Computed values

Crystal & Space group & System & Functional & Remark & Result \\
\hline
tetragonal Pd9Ni2Te & P4/mmm & Te_Pd^× (site 4 of 4), supercell of 24 atoms & PBEsol & - & near-Fermi-level density of states (DOS, window half-width ≈ 0.4 eV) 1.246 states/eV per atom; spin polarization P close to the Fermi level -22.74 %; highest spin magnetic moment among all atomic sites 0.661 Bohr magnetons \\
body-centered cubic Au & - & Zr_Au, 1/32 substitution & PBEsol & - & near-Fermi-level density of states (DOS, window half-width ≈ 0.4 eV) 0.283 states/eV per atom \\
cubic PtSbTe & P213 & - & HSEsol & - & near-Fermi-level density of states (DOS, window half-width ≈ 0.4 eV) 0.382 states/eV per atom \\
orthorhombic HfZr3C2N2 & Pmm2 & Nb_Zr (site 3 of 3), 1/12 substitution & PBEsol & - & near-Fermi-level density of states (DOS, window half-width ≈ 0.4 eV) 0.265 states/eV per atom \\
rhombohedral TaNbC2 & R3m & P_C (site 3 of 8), with 4.17% phosphorus & r2SCAN & - & near-Fermi-level density of states (DOS, window half-width ≈ 0.4 eV) 0.331 states/eV per atom \\
orthorhombic La2Au3Cu & Pmm2 & - & SG4 & - & near-Fermi-level density of states (DOS, window half-width ≈ 0.4 eV) 0.693 states/eV per atom \\
tetragonal Hf4CoAg & P4/mmm & - & r2SCAN+rVV10 & - & near-Fermi-level density of states (DOS, window half-width ≈ 0.4 eV) 0.619 states/eV per atom; spin polarization P close to the Fermi level -2.86 %; highest spin magnetic moment among all atomic sites 1.378 Bohr magnetons \\
orthorhombic LaOs2B2 & Fddd & Xe_i^×, supercell of 30 atoms & r2SCAN & - & near-Fermi-level density of states (DOS, window half-width ≈ 0.4 eV) 0.305 states/eV per atom \\
Y2ZrP3 & I4/mmm & neutral Zr interstitial, 30-atom cell & OFR2 & doubtful: the average over energy may be far from the value at the Fermi level itself, and can even change the other way & near-Fermi-level density of states (DOS, window half-width ≈ 0.4 eV) 0.317 states/eV per atom \\
trigonal Ru2Co5Cu5 & P3m1 & Au_Co (site 5 of 5), with 20% gold & HSE06 & - & near-Fermi-level density of states (DOS, window half-width ≈ 0.4 eV) 0.355 states/eV per atom; spin polarization P close to the Fermi level -24.15 %; cell spin magnetic moment 10.4 Bohr magnetons; highest spin magnetic moment among all atomic sites 2.204 Bohr magnetons \\
trigonal InB2P2As & P3m1 & Se_As, 1/4 substitution & r2SCAN & - & near-Fermi-level density of states (DOS, window half-width ≈ 0.4 eV) 0.179 states/eV per atom \\
tetragonal BaMg2AgGe & I4mm & Zn_Ge, 1/5 substitution & TM & - & near-Fermi-level density of states (DOS, window half-width ≈ 0.4 eV) 0.523 states/eV per atom \\
hexagonal MgScAu2 & P63/mmc & - & v2-sregTM & - & near-Fermi-level density of states (DOS, window half-width ≈ 0.4 eV) 0.564 states/eV per atom \\
cubic CuPtSb & F-43m & Vac_Pt^×, supercell of 24 atoms & HISS & - & near-Fermi-level density of states (DOS, window half-width ≈ 0.4 eV) 0.383 states/eV per atom \\
rhombohedral In2TeSe & R-3m & - & r2SCAN & - & near-Fermi-level density of states (DOS, window half-width ≈ 0.4 eV) 0.462 states/eV per atom \\
cubic Y4AsSe3 & Pm-3m & Lu_Y (next to 2 As and 4 Se), 1/16 substitution & PBEsol & - & near-Fermi-level density of states (DOS, window half-width ≈ 0.4 eV) 0.432 states/eV per atom \\